Simulation summary

According to GFN1-xTB (tight binding), a 2D form of ordered W₀.₇₅Mo₀.₂₅S₁.₇₅Te₀.₂₅ (biaxial strain ε∥ = +2.4%) has an electron effective mass of 0.46 electron masses. According to GGA-PBE, chalcopyrite AlAgTe₂ ((001) plane strained biaxially by -0.8%) has an electron effective mass of 0.10 electron masses. At the r²SCAN level, B₃PSb₂ (space group P3m1) ((0001) plane strained biaxially by +2%) shows an electron effective mass of 0.37 electron masses. According to RPBE, In₇BP₆As₂ (space group Pm) has an electron effective mass of 0.09 electron masses. At the GGA-PBE level, SnSi₅C₆ (space group R3) shows an electron effective mass of 0.40 electron masses. According to WC, ScLuAl2O6 (space group P-3m1) has an electron effective mass of 0.40 electron masses. At the optB88-vdW level, BiK₂CPO₇ (space group P2₁/m) (+1.5% [100] uniaxial strain) shows an electron effective mass of 1.07 electron masses. According to GGA-PBE, ordered ZnSe₀.₅Te₀.₅ (space group P3m1) (-2.4% [0001] uniaxial strain) has an electron effective mass of 0.09 electron masses. According to GFN1-xTB (tight binding), SnSi7C8 (space group Cm) has an electron effective mass of 0.60 electron masses. At the GGA-PBE level, HfSnSi₂O₈ (space group Pmmm) shows an electron effective mass of 0.38 electron masses. According to r²SCAN, AlLa₃O₆ (space group Cm) has an electron effective mass of 0.75 electron masses. According to r²SCAN, ordered Ba₀.₅Sr₀.₅Ti₀.₅Zr₀.₅O₃ (space group F-43m) has an electron effective mass of 0.63 electron masses.